Calculated properties

## Si, interstitial Cl atom, defect charge +1, concentration 1e20 cm⁻³, carrier-phonon scattering not included
r2SCAN + T-matrix and Boltzmann transport results
remark: this method missed its lab check on dopants that give free carriers; rough, as an atom is too loosely held to be harmonic
mode-averaged phonon-defect scattering rate at 1 THz with only the interatomic force constants (IFCs) perturbed: 0.014 ns⁻¹
mode-averaged phonon-defect scattering rate at 1.5 THz with only the interatomic force constants (IFCs) perturbed: 0.093 ns⁻¹
mode-averaged phonon-defect scattering rate at 2 THz with only the interatomic force constants (IFCs) perturbed: 0.71 ns⁻¹
mode-averaged phonon-defect scattering rate at 3 THz with only the interatomic force constants (IFCs) perturbed: 67 ns⁻¹
mode-averaged phonon-defect scattering rate at 4 THz with only the interatomic force constants (IFCs) perturbed: 81 ns⁻¹
mode-averaged phonon-defect scattering rate at 6 THz with only the interatomic force constants (IFCs) perturbed: 63 ns⁻¹

## (101)-oriented α-cristobalite SiO2 with 4.9 single surface silanol groups per square nanometer, etch step (*O)3ZrF + HF(g) → (*O)2ZrF2···*OH (HF adding across the Zr-O back bond; Zr in place of the reacting Si atom), 1.63 nm² surface cell
HSE06-D3(BJ)//r2SCAN+rVV10 results
theoretical E_gap (thin slab, incl. surface states, before reaction): 7.64 eV
slab valence band maximum (VBM) including surface states, relative to vacuum, before reaction: -9.11 eV
pre-reaction lowest unoccupied energy level of the slab with respect to vacuum: -1.47 eV
theoretical E_gap (thin slab, incl. surface states, TS): 7.35 eV
theoretical E_gap (thin slab, incl. surface states, products adsorbed): 7.41 eV

## gaseous PdO2⁻, doublet, anion of: palladium dioxide
ωB97X-D3(BJ) results
remark: a ground state's spin is unsure
Hirshfeld charge q(Pd): 0.18 e
least positive Hirshfeld partial charge among the oxygen atoms: -0.60 e
maximum Hirshfeld atomic charge q_max(O): -0.58 e
net Hirshfeld spin population at the Pd site: 0.72
minimum O atomic spin population (Hirshfeld): -0.62
highest Hirshfeld-partitioned spin population at a single O center: 0.91

## 4H-SiC [P63mc, #186], interstitial Co atom, 4H polytype, charge +1, spin 1, about C3v symmetry, nucleus: C with 4 Si at 1.87 to 1.98 Å and 1 Co at 2.12 Å, 2.12 Å from the atom with the most spin, mean of 3 alike
HSE results
A_iso(¹³C): 11.2 MHz
axial component b of the carbon-13 hyperfine tensor (A∥ = a + 2b): 2.27 MHz
atomic spin population (Voronoi partitioning): 0.009 electrons
local s-channel spin population (PAW-sphere projection): 0.003 electrons
p-projected spin magnetization within the atom's PAW sphere: 0.003 electrons

## monoclinic HfO2 (space group P21/c) with 75% Zr on the cation sublattice, the dopants stacked plane by plane in adjacent cation planes perpendicular to the c axis of the polar phase, Zr24Hf8O64 supercell, cell shape and volume relaxed to zero stress
r2SCAN+rVV10 results
tr(ε^S)/3 (static, relative): 19.1
smallest principal static relative permittivity, strain-clamped: 15.6
median principal value of the static relative permittivity tensor, constant strain: 20.0
maximum principal static dielectric constant, strain-clamped: 21.8

## cleavage of the GeI–I bond in gas-phase GeI2
ωB97M-V//ωB97X-D3(BJ) results
remark: not checked against measurements
bond dissociation energy at 0 K: 2.56 eV

## a-InGaZnO4 at a low density of 5.53 g/cm³, In atom (neighbours O at 2.06, 2.15, 2.15, 2.38 and 2.40 Å; nearest metal Ga at 3.01 Å; 1.93 Å from the defect) with the most spin in its sphere at an O vacancy (charge +1; the missing O was bonded to 2 In and 1 Ga; nearest metals Ga at 1.3 Å, In at 1.9 Å, In at 2.7 Å, Ga at 3.3 Å and Zn at 3.6 Å)
r²SCAN results
remark: a learned potential made the glass; this form is never the stable one in HSE06
l = 0 component of the spin population in the atom's PAW augmentation sphere: 0.061 electrons
p-projected spin density integrated over the atomic PAW sphere: 0.058 electrons
d-projected spin population within the atomic PAW sphere: 0.014 electrons

## polar orthorhombic (Pca21) Hf0.5Zr0.5O2 with Al on 6.25% of the cation sites, Sc on 6.25% of the cation sites and compensating vacancies on 3.12% of the O sites, stress-free, one quasi-random Hf14Zr14Al2Sc2O62 cell
r2SCAN+rVV10 results
remark: a more distorted form of the stress-free polar phase is lower
CN_eff(Al): 5.0
mean bond length around Al: 1.904 Å
CN_eff(Hf): 6.6
mean bond length around Hf: 2.123 Å
CN_eff(Zr): 6.5
mean bond length around Zr: 2.134 Å

## B-Ta2O5, Se replacing O, 8f site, 2-fold Ta coordination, ⟨d⟩ = 1.92 Å
HSE results
shortest Se–O separation, defect charge +6: 1.63 Å
off-center displacement of Se (charge state +6): 1.48 Å
shortest Se–O separation, defect charge +4: 1.71 Å
off-center displacement of Se (charge state +4): 1.35 Å
shortest Se–O separation, defect charge +2: 1.85 Å
off-center displacement of Se (charge state +2): 0.85 Å

## a shorted capacitor of polar (Pca21) ZrO2 (111) between Ru(0001) electrodes, 6 cation planes thick, hcp Ru strained to fit the film, abrupt single-domain model, polarization counted from cubic fluorite
TASK on r2SCAN+rVV10 geometries results
remark: the same calculation in HSE06 missed its lab check
electron Schottky barrier height with polarization pointing away from the interface: 1.96 eV
electron Schottky barrier height with polarization pointing toward the interface: 2.21 eV
φBp at the interface where P points from the electrode into the film: 3.12 eV
hole SBH at the interface on the head side of the polarization vector: 2.88 eV

## amorphous Si3N4 with 4.3 NH2 and 4.3 NH per nm², (ethylcyclopentadienyl)(pyrrolyl)ruthenium adsorbed, 1.16 nm² cell, gas at 10 Pa
transition-state theory on optB88-vdW//r2SCAN+rVV10 results
remark: not checked against measurements; one patch of a glass that a learned potential made; the slab has a lower form
log₁₀ of the equilibrium fractional surface coverage of the undissociated molecule at 250 °C, reactions excluded: -4.1

## aqueous conversion of [Ta(O2)(OH)4(H2O)]⁻ (distorted pentagonal bipyramidal, singlet, ligand bound by 2 O) to [Ta(O2)(OH)4]⁻ (trigonal prismatic, singlet, ligand bound by 2 O), balanced by liquid water; ligand, in any protonation state: peroxide
PBE0-D3(BJ)/SMD//B3LYP-D4 with no outer waters results
remark: not checked against measurements
Gibbs energy change under standard-state conditions at 25 °C: -9.4 kJ mol⁻¹

## clean W(110) surface, surface W atom (bonded to 10 W, and to Cl and Mo of the adsorbate; level with the adsorbate-free surface's top heavy atom; one of 2 alike) beside reacted MoO2Cl2 (split into ClMoO2 (on W) and Cl (on W)), surface concentration Γ = 0.88 nm⁻²
PBEsol ΔSCF on r2SCAN+rVV10 geometries results
remark: its lab check passed, but had no case like this; other products may be lower
Fermi-referenced W 4f7/2 XPS binding energy calibrated to a single measured peak: 31.16 eV
W 4f7/2 BE shift from the substrate signal: -0.23 eV

## Mn solute at the Cu(111)∥BLG coincidence-lattice interface, one solute atom per 0.66 nm², matched at 12:13 surface cells, rotated by 16.1°, graphene strained by -1.5% and -1.5%
RPBE+D4 results
remark: the same calculation in r2SCAN missed its lab check; an idealized interface, with no sites tried inside the graphene
segregation-induced change in the ideal work of separation per solute atom left on the graphene side (Rice-Wang, negative = embrittling): 3.11 eV

## monoclinic HfO2 [P21/c], Cu on Hf's site, charge -1, spin 1, about C1 symmetry, nucleus: Cu with 6 O at 1.92 to 2.31 Å, part of the defect and with the most spin
DD-PBE0 on HSE06 geometries results
remark: transition-metal guests' couplings missed their lab check; the ground state is unsure; much of the isotropic part may be the PAW potential's error; the orbital term is left out, and may be large
⁶³Cu isotropic hyperfine constant: -284 MHz

## O at the asymmetric 82° grain boundary (-1 3 -2)/(-1 0 1) in C54 TiSi2, lowest arrangement found, 4.97 solute atoms per nm², with a the shortest axis and c the longest
GGA-PBEsol results
remark: not checked against measurements; the solute changed the boundary's structure; a lower structure may exist
mean energy change per solute atom on segregation from its lowest-energy site in bulk TiSi2 (negative if trapped): -1.81 eV

## gas-phase dissociative ionization e⁻ + AlMe2(SiMe3) → AlMe2⁺ + SiMe3 + 2 e⁻
ωB97M-V//ωB97X-D3(BJ) results
remark: not checked against measurements
thermodynamic energy threshold E_thr at 0 K: 9.02 eV

## Ba [Cmcm], r2SCAN structure, axes a < c < b
LAK + Boltzmann transport with a constant mean free path results
remark: the same calculation in r2SCAN missed its lab check; the structure isn't fully relaxed; the lattice has imaginary phonons at 295 K in one or more functionals
Hall carrier density at 295 K from the absolute value of the average Hall coefficient: 0.558 ×10²² cm⁻³
Hall-effect mobility at 295 K per nm of carrier mean free path: 3.35 cm²/Vs

## gaseous (tert-butylimido)tris(ethylmethylamido)tantalum (Ta(NtBu)(NEtMe)3), C atom (bonded to N and 3 C), molecule in vacuo
HSE06 ΔSCF on r2SCAN+rVV10 geometries results
remark: its lab check passed, but lacked some of these elements
C 1s XPS binding energy on the vacuum scale with single-line experimental calibration: 290.85 eV
ΔEB(C 1s) relative to C bound to 4 H in CH4(g): 0.01 eV

## 4H-SiC (space group P6₃mc) with 0.781% of the Si atoms replaced by Sn (3.8×10²⁰ cm⁻³), periodically repeated neutral dopants, h site coordinated by 4 C, r2SCAN lattice constants of the pristine host, site symmetry 3m, no SOC
TASK on r2SCAN geometries results
remark: not checked against measurements
theoretical band gap of the pristine host: 2.955 eV

## elementary step cyclo[C(CCH)CHCHCHCH]* → cyclo[C(CCH)CCHCHCH]* + H* on the Al/Co-terminated CoAl(110) surface
harmonic transition-state theory on optB88-vdW//rev-vdW-DF2 results
remark: the same calculation in rev-vdW-DF2 missed its lab check on barriers
log10 k_fwd (s⁻¹) at 200 °C: 8.0
log10 k_fwd (s⁻¹) at 300 °C: 9.0
log10 k_fwd (s⁻¹) at 400 °C: 9.7
300 °C reverse rate constant per site at unit coverages, log10(k/s⁻¹): 7.4

## gas-phase reaction InMe3 + H2O → InMe2(OH) + CH4
r2SCAN-D4//PBE0-D3(BJ) results
remark: not checked against measurements; the barrier from the reactants' complex may be much higher
HTS − ΣH(separated reactants) at 298 K, one step: 18.1 kJ mol⁻¹

## gaseous AsI2⁺, cation of: arsenic diiodide
ωB97M-V//ωB97X-D3(BJ) results
ground-state 2S + 1 value: 1

## AlHI/RhAl(110) with mixed Al/Rh termination
rev-vdW-DF2 results
remark: a bond is so stretched that an adsorbate may be little more than its pieces
shortest Al–Rh bond length between adsorbate and surface: 2.39 Å
nearest-neighbour distance from adsorbate Al to surface Al: 2.92 Å
shortest H–Rh bond length between adsorbate and surface: 1.65 Å
d_Al–I of the adsorbed species: 2.48 Å

## the 180° domain wall on (100) in polar orthorhombic (Pca21) ZrO2, with the tetragonal pattern kept and the polar layers shifted by half a cell, strained across the polar axis by 0% along a and -1.5% along b
GGA-PBEsol results
remark: not checked against measurements
domain wall energy: 416 mJ/m²
change in polarization across the wall, with oxygen staying in its cation tetrahedron: 114.6 μC/cm2

## V_O with 2 added H near the a-SiO2/a-InGaZnO4 interface, 0.8 Å into the a-InGaZnO4 from interface 1
HSE results
remark: one site in one model; a lower structure may be missing; the passivant doesn't stay bonded at the defect; includes a wider rearrangement of the stack; an unsure charge correction; its depth differs with its charge; not checked against measurements
ΔE_pass relative to H2 molecules, EF at mid-gap of a-InGaZnO4 (negative = exothermic): -4.15 eV

## beta-Ga2O3, Zn replacing Ga, charge +1, spin 1, on the Ga site with 4 O at a mean 1.84 Å, about Cs symmetry, nucleus: Ga with 4 O at 1.82 to 1.87 Å, 3.22 Å from the atom with the most spin, mean of 2 alike
r2SCAN on HSE06 geometries results
⁶⁹Ga nuclear quadrupole coupling eQV_zz/h: 20.3 MHz
atomic spin population (Voronoi partitioning): -0.003 electrons

## CHOH adsorbed on O-precovered Mo(110) with 6.2 O atoms per nm², surface cell area 1.12 nm²
RPBE//rev-vdW-DF2 results
remark: the same calculation in rev-vdW-DF2 missed its lab check on clean surfaces
formation energy relative to CH4(g), H2O(g) and H2(g): 2.21 eV

## a regular Zn-O bond near the interface of amorphous Al2O3 on amorphous InGaZn4O7, 0.2 Å into the amorphous Al2O3 from interface 1, total charge 0, reaction: among the atoms of Zn-O + HF, a step that breaks Zn-O, O-H, O-Al, Al-O, Al-O, Al-O, Al-O and F-H and forms Ga-O, O-Al, O-Al, O-Al, Al-O, Al-F, Al-O, Al-O, Al-O, Al-F, Al-O and O-H
RPBE results
remark: one path at one site in one model; an end point may not be fully relaxed; the path dips below its start; the products have a lower arrangement; not checked against measurements
energy of the final state relative to the initial state: -0.45 eV

## gas-phase reaction TaF4(NHtBu) → TaF4(NH2) + Me2C=CH2
transition-state theory on CCSD(T)//PBE0-D3(BJ) results
remark: not checked against measurements
log10 k_uni (s⁻¹) in the high-pressure limit at 200 °C: -12.2
log10 k_uni (s⁻¹) in the high-pressure limit at 300 °C: -7.5
log10 k_uni (s⁻¹) in the high-pressure limit at 400 °C: -4.2

## W on Ru's site in amorphous Ru72B28, mean over sites
RPBE on r2SCAN geometries results
remark: not checked against measurements; a learned potential made the glass; sites were chosen for an easy hop of the host's atom
binding energy to a neighboring Ru vacancy (positive = attractive): 0.03 eV

## amorphous In-Ga oxide (In:Ga = 1:1), Ga atom (neighbours O at 1.84, 1.85 and 1.85 Å; H at 1.61 Å; nearest metal Ga at 3.02 Å; 1.61 Å from the defect) at an O vacancy holding two H (charge 0; as two H on metals; the missing O was bonded to 2 In and 1 Ga; nearest metals Ga at 1.9 Å, In at 2.1 Å, In at 2.2 Å, Ga at 3.6 Å and In at 3.7 Å)
LAK on r2SCAN geometries results
remark: such values missed their lab check; a learned potential made the glass
C_Q(⁷¹Ga): 12.3 MHz
EFG asymmetry parameter η: 0.46